{"formula": "interstitial C at the Σ5 (310)[001] symmetric tilt grain boundary in CsCl-type RuAl", "case": "1.18 solute atoms per nm²", "xc": "PBEsol + Landauer transport", "remark": "the same calculation in r2SCAN missed its lab check on pure metals' clean boundaries; may not be converged", "added area-specific resistance vs. the undoped boundary [fΩ m²]": -0.3, "areal resistance [fΩ m²]": 1.95, "average electron reflection coefficient [%]": 71.9, "Landauer conductance per unit area [×10¹⁵ S/m²]": 0.3689}
{"formula": "In-Ga-Zn oxide (amorphous, 3:1:2 metal atomic ratio)", "case": "O atom (bonded to 3 In and 1 Ga; to 2 In and 1 Ga without the defect; 3.51 Å from the defect) at an O vacancy (charge 0; the missing O was bonded to 1 In, 1 Ga and 2 Zn; nearest metals Ga at 1.7 Å, In at 1.9 Å, Zn at 2.4 Å, Zn at 2.9 Å and Zn at 2.9 Å)", "xc": "LAK on r2SCAN geometries", "remark": "such values missed their lab check; a learned potential made the glass; includes a lasting rearrangement of the glass", "¹⁷O quadrupolar coupling constant C_Q [MHz]": -2.35}
{"formula": "Al", "case": "Ru_Al defect", "xc": "GGA-PBEsol", "remark": "this method missed its lab check", "V_rel [Å³]": -10.2, "slope of the defect formation energy versus biaxial strain in the (111) plane (tensile positive) [meV/%]": 58, "slope of defect formation energy vs. axial tensile strain, uniaxial stress in the [100] direction [meV/%]": 16}
{"formula": "Rh(111) with a terrace F density of 4.0 per nm²", "case": "etch step *RhF + *F → RhF2(g) (the Rh is an adatom, and takes F from the terrace), 0.99 nm^2 surface supercell", "xc": "rev-vdW-DF2//r2SCAN+rVV10", "remark": "not checked against measurements; its electronic state is in doubt; r2SCAN+rVV10's magnetism here may be an artefact", "reaction energy with the adsorbed products as the final state [eV]": -0.31, "reaction energy to the most stable adsorbed product state found [eV]": -0.44}
{"formula": "one H sitting in an O vacancy of amorphous In-Ga oxide having In:Ga = 1:5", "case": "Ga-bound H in charge state +1, bond length 1.59 Å, min. H···O separation 2.59 Å", "xc": "r²SCAN", "remark": "a learned potential made the glass; this method's wavenumbers just missed their lab check", "highest H vibrational frequency in the harmonic approximation [cm-1]": 1794, "net charge on H by Bader partitioning [e]": -0.45}
{"formula": "interstitial H in amorphous In-Ga-Zn oxide (In:Ga:Zn = 2:1:2)", "case": "161-atom sample no. 3", "xc": "HSE06 + transition-state theory with r2SCAN prefactors", "remark": "a learned potential made the glass; the activation energy is too high, to judge by measurements", "activation energy for defect diffusion (charge +1, 100–400 °C) [eV]": 0.99, "log10 of the diffusion pre-exponential factor D_0 in cm²/s, charge state +1, 100 to 400 °C": -2.5}
{"formula": "equilibrium in water between reactants [Cu(C2H8N2)(H2O)]⁺ + C2H8N2 and products [Cu(C2H8N2)2]⁺ + H2O", "case": "ligand, in any protonation state: ethylenediamine", "xc": "ωB97M-V/SMD//B3LYP-D4 with 12 explicit outer waters", "remark": "this method missed its lab check; the method's mean absolute error on like measurements is 1.8 log units; a structure keeps a stray imaginary mode", "log K for binding at 25 °C": 7.1, "standard molar Gibbs energy of reaction at 25 °C [kJ mol⁻¹]": -40.6}
{"formula": "h-BN", "sg": "P63/mmc", "case": "As on B's site", "xc": "DD-RSH-CAM", "r_min(As–N), charge state q = +2 [Å]": 1.70, "As displacement from the ideal lattice site, charge state +2 [Å]": 0.82, "r_min(As–N), charge state q = +1 [Å]": 1.73, "As displacement from the ideal lattice site, charge state +1 [Å]": 0.68, "r_min(As–N), charge state q = 0 [Å]": 1.80, "As displacement from the ideal lattice site, charge state 0 [Å]": 0.71}
{"formula": "3C-SiC", "sg": "F-43m", "case": "vacancy of C next to a vacancy of C, 3C polytype, charge +1, spin 1/2, about Cs symmetry, nucleus: Si with 2 C at 2.02 Å and 3 Si at 2.38 to 2.63 Å, 2.63 Å from the atom with the most spin", "xc": "HSE", "remark": "the isotropic part lacks core polarization", "isotropic hyperfine constant a(²⁹Si) [MHz]": 100, "A_dip(²⁹Si) (A∥ = A_iso + 2A_dip) [MHz]": -8.63}
{"formula": "AlN(10-10) surface with each top-layer Al capped by one NH2 and each top-layer N by one H", "case": "band of the antisymmetric Al-N stretch of NH bonded to three Al (mixed with the skeletal bend at NH bonded to three Al; one mode per cell) at the reacting site after the step N-H* + Hf(NEtMe)4 → N-Hf(NEtMe)3* + HNEtMe, supercell cross-section 0.9 nm²", "xc": "GGA-PBEsol", "remark": "the product may have lower forms", "average length of the stretching bonds [Å]": 1.890}
{"formula": "carbon–chlorine neutral-atom pair in isolation", "case": "lowest-lying state found, unrestricted orbitals", "xc": "scalar-relativistic ωB97M-V", "remark": "unlike r2SCAN's", "net unpaired electron count at an internuclear distance of 0.2 Å": 1, "net unpaired electron count at an internuclear distance of 0.7 Å": 1}
{"formula": "In-Ga-Zn oxide (amorphous, 1:3:2 metal atomic ratio)", "case": "O atom (bonded to 2 Ga and 2 Zn; 2.81 Å from the defect) at interstitial H (charge -1; as H on metal; nearest metals Zn at 1.6 Å, In at 2.1 Å, Ga at 2.4 Å, Ga at 3.1 Å and Ga at 3.2 Å)", "xc": "LAK on r2SCAN geometries", "remark": "such values missed their lab check; a learned potential made the glass; usually not the lowest form at this charge; includes a lasting rearrangement of the glass", "¹⁷O quadrupolar coupling constant C_Q [MHz]": -2.80}
{"formula": "In-Ga-Zn oxide (amorphous, 2:1:1 metal atomic ratio)", "case": "O atom (bonded to 4 In at 2.08 to 2.36 Å), defect-free quenched configuration #1", "xc": "r2SCAN with semicore states", "remark": "such values missed their lab check; a learned potential made the glass; the sign means little, as η is near 1", "¹⁷O quadrupolar coupling constant C_Q [MHz]": -1.81}
{"formula": "isolated Ru adatom on Cu(100) covered with 0.25 ML of Cl", "xc": "GGA-PBEsol", "remark": "not checked against measurements; it may sink or react before it hops; the added element's arrangement is assumed", "adatom migration barrier for hopping in the most favorable direction [eV]": 0.652}
{"formula": "B2H6 adsorbed on amorphous InGaZnO4 with 6.9 OH per nm²", "case": "coverage 0.86 per nm², reacted: split into B2H5 (on O) and H (on Ga), 1 B-H bond opened", "xc": "RPBE-D3//r2SCAN+rVV10", "remark": "not checked against measurements; one small patch, and a learned potential made the glass; the surface is metastable, as it has a lower form; other products may be lower", "adsorption energy of the reacted state relative to the gas-phase molecule (negative if exothermic) [eV]": -1.49}
{"formula": "Si0.5Ge0.5(100)-(2×1), with one F on each dimer atom", "case": "etch step (*Ge)SiF3 + *Ge-F → *Ge + *Ge + SiF4(g) (SiF4 leaving, with a neighbour's F; once the site has reacted with 2 F2), at a site where one Si atom starts bonded to F at 1.56, F at 1.59, F at 1.59, Ge at 2.36 Å, 1.22 nm² cell", "xc": "r2SCAN+rVV10", "remark": "one random arrangement of the alloy", "zero-point-energy contribution to the activation barrier [eV]": -0.01, "ZPE(separated products) − ZPE(reactants) [eV]": -0.02}
{"formula": "gaseous C2H6", "case": "name: ethane", "xc": "ωB97M-V//ωB97X-D3(BJ)", "IE_v [eV]": 12.37, "first adiabatic ionization energy [eV]": 11.30}
{"formula": "SiH3Cl adsorbed on Si-terminated IrSi(011) (axes b < a < c)", "xc": "RPBE//rev-vdW-DF2", "remark": "the same calculation in rev-vdW-DF2 missed its lab check; some starts fell apart, so it may be short-lived", "surface binding energy of the adsorbate, E_b (negative if bound) [eV]": 0.20, "E_f [SiH4(g)/HCl(g)/H2(g) reference] [eV]": -0.48}
{"formula": "ZrAl3", "sg": "I4/mmm", "case": "Si_Zr defect, D0_23 structure", "xc": "RPBE", "remark": "not checked against measurements", "E_f − E_f,min for Si sites, Al-rich limit bounded by zero native defect formation energy [eV]": 0.13, "E_f − E_f,min for Si sites, Zr-rich limit bounded by zero native defect formation energy [eV]": 3.39, "formation energy relative to the most stable Si site, at the midpoint of the chemical potential range [eV]": 1.76}
{"formula": "(101)-oriented α-cristobalite SiO2 with 4.9 single surface silanol groups per square nanometer", "case": "etch step (*O)Si(OH)3 + H2O(g) → *OH + Si(OH)4(g) (H2O breaking the last Si-O back bond, with a neighbouring group of the surface as the proton's relay; once the site has reacted with 2 H2O), supercell cross-section 1.63 nm²", "xc": "HSE06-D3(BJ)//r2SCAN+rVV10 with a ωB97M-V cluster correction", "remark": "not checked against measurements", "E_ads = E(surface + reactant) − E(surface) − E(reactant) [eV]": -0.66, "reaction energy ΔE_r (free reactants → free products) [eV]": 0.83, "energy of the adsorbed products relative to the separated reactants [eV]": -0.39, "E_des of the gaseous product [eV]": 1.22}
{"formula": "parallel bilayer of PtS2 on H-MoTe2 in AbA CaB stacking", "case": "anion positions in capital letters, lowest plane first, strained to remove the lattice mismatch", "xc": "HSE06-D3(BJ) on r2SCAN+rVV10 geometries", "remark": "not checked against measurements; sensitive to the layer spacing, which this method didn't relax", "E − E(AbA BcA) [meV per unit cell]": 36.93}
{"formula": "tetragonal (P4mm) PbZr0.5Ti0.5O3(001) sandwiched between NbO2-terminated SrNbO3(001) electrodes under short-circuit conditions", "case": "17 cation planes thick, ending in PbO, ordered alloy, cubic perovskite SrNbO3 strained to fit the film, abrupt single-domain model, at the interface that the polarization points toward", "xc": "r2SCAN+rVV10", "remark": "not checked against measurements", "interfacial O–Nb contact density (O in the film, Nb in the electrode) [per nm²]": 6.3, "shortest contact distance between film O and electrode Nb atoms [Å]": 2.06, "avg. contact length, film O to electrode Nb [Å]": 2.09, "interfacial Pb–Nb contact density (Pb in the film, Nb in the electrode) [per nm²]": 25.2, "shortest contact distance between film Pb and electrode Nb atoms [Å]": 3.48, "avg. contact length, film Pb to electrode Nb [Å]": 3.50}
{"formula": "Si–O bond cleavage in Si(OH)3-OSiH3 (a cluster model of SiO2) by HF2⁻ in aqueous solution", "case": "no further explicit waters, etchant at 1 mol/L, associative path", "xc": "ωB97M-V/SMD//B3LYP-D4", "remark": "this method missed its lab check; the change with temperature is unreliable; with so few waters the separated reactants lie too high, so the etchant seems too reactive", "Gibbs energy of activation at 80 °C taken as the largest increase from the reactants or any preceding minimum [kJ mol⁻¹]": 37.1, "log10(k_Eyring/s⁻¹) per bond at 80 °C with 1 mol/L etchant": 7.4}
{"formula": "dissociation of adsorbed CH3CH2CH3 into adsorbed CH3CH2CH2 and H on the Al/Ir-terminated IrAl(110) surface", "xc": "rev-vdW-DF2", "remark": "not checked against measurements", "ΔE_rxn (species adsorbed separately) [eV]": -0.06}